First-principles data

compound & space group & theory & result \\
\hline
monoclinic SrSn(AsO$_4$)$_2$ & C2/m, no. 12 & r2SCAN & electron mass (along b) 0.37 m_e; electron mass (at 6° from the normal to the bc plane) 0.50 m_e; electron mass (at 6° from c) 0.57 m_e \\
orthorhombic CeCrS$_3$ & Pnma, no. 62 & r2SCAN & electron mass (along b) 0.33 m_e; electron mass (along a) 0.83 m_e; electron mass (along c) 1.0 m_e \\
monoclinic BaBr$_2$·2H$_2$O & C2/c, no. 15 & r2SCAN & electron mass (at 2° from c) 0.34 m_e; electron mass (along b) 0.35 m_e; electron mass (at 2° from the normal to the bc plane) 0.39 m_e \\
triclinic Li$_2$ThSnBr$_8$ & P$\bar{1}$, no. 2 & r²SCAN+rVV10 & electron mass (along c) 0.78 m_e; electron mass (at 7° from the normal to the ac plane) 16 m_e \\